## CH3CH2OH* → CH3CHOH* + H* on Ru(0001) precovered with 0.6 cymene nm⁻², 1.59 nm² cell, cymene: p-cymene
rev-vdW-DF2 results
breaking C-H bond distance at the TS: 1.50 angstrom
magnitude of the imaginary vibrational wavenumber at the saddle point, slab kept rigid: 909 1/cm
net Bader charge on the adsorbate in the activated complex: -0.14 e
ZPVE correction to the forward barrier height: -0.16 eV